| Compound | Symmetry | Case | Functional | Remark | Result | measured |
|---|---|---|---|---|---|---|
| Cl6Hf2PRb | P4/mmm, No. 123 | - | DFT-LDA | - | N(E) within ~0.2 eV of E<sub>F</sub> 1.103 states/eV per atom | - |
| BaAl2ZrO6 | P4/mmm | on the lattice of BaAl2TiO6 | GGA-PBE | - | conduction-band effective mass 0.62 mₑ | - |
| Ag2Co7Sn3 | P3m1 | - | GGA-PBEsol | - | magnetization M 0.68 μB per atom | - |
| NiPtCo<sub>2</sub> | Cmmm, No. 65 | - | EAM (force field) | - | bulk modulus K 195 GPa | - |
| Pb<sub>2</sub>NiWO<sub>6</sub> (lead nickel tungstate) | Fm-3m, No. 225 | - | PBE0 | - | computed E<sub>g</sub> 4.52 eV | - |
| W<sub>4</sub>Ta<sub>4</sub>SiCN<sub>4</sub> | C222, No. 21 | in the Ta<sub>4</sub>Nb<sub>4</sub>SiCN<sub>4</sub> lattice | GGA-PBE | - | computed E<sub>g</sub> 0.00 eV | - |
| TaTi | Cmmm, No. 65 | +3% biaxial strain parallel to (001), zero out-of-plane strain | SevenNet-0 (machine-learned potential) | - | elastic strain energy 28.20 meV atom⁻¹; mean in-plane normal stress in the tension-positive convention 8.039 GPa | - |
| ordered Zr<sub>0.5</sub>Ti<sub>0.5</sub>N | P-3m1, No. 164 | - | MS2 | - | N(E) within ~0.2 eV of E<sub>F</sub> 0.378 states/eV per atom; mean magnitude of the group velocity on the Fermi surface 3.881 10⁵ m/s | - |
| SnF<sub>2</sub> (stannous fluoride) | Fm-3m, No. 225 | - | r²SCAN | doubtful: it includes the strain energy of another functional's geometry | heat of formation -2.28 eV/atom | SnF2 (monoclinic, C2/c): formation enthalpy = -649 kJ/mol |
| AlGa<sub>2</sub>P<sub>2</sub>As | I-4m2, No. 119 | - | GGA-PBEsol | - | heat of formation -0.42 eV/atom | - |
| ordered NiGe<sub>0.5</sub>Si<sub>0.5</sub> | P2<sub>1</sub>/m, No. 11 | -2.4% uniaxial deformation along [100] | CHGNet 0.3.0 (machine-learned potential) | - | elastic strain energy 1.513 meV atom⁻¹; applied uniaxial stress (σ > 0 for tension) -1.586 GPa | - |
| TiHf<sub>2</sub>Se<sub>6</sub> | Immm, No. 71 | - | r²SCAN | - | magnetization M 0.07 μB per atom | - |
| AuSbS<sub>2</sub> | C2/m, No. 12 | at 0.5 GPa | PET-MAD-S 1.6 (machine-learned potential) | - | volume per atom 21.3 Å³ per atom | - |
| AlB7N8 | Cmm2 | - | PBE+D3(BJ) | - | computed minimum direct band gap 3.856 eV | - |
| 2H-tin disulfide | P-3m1, No. 164 | (0001) biaxial strain, ε = -1.2% | HSE06@PBE | - | computed E<sub>g</sub> 2.12 eV | SnS2 (P-3m1): band gap = 2.22 eV (single crystal, n-type, grown by chlorine vapor transport) |
| HfTaV4N6 | P3m1 | - | DFT-LDA | - | N(E) within ~0.4 eV of E<sub>F</sub> 0.668 states/eV per atom | - |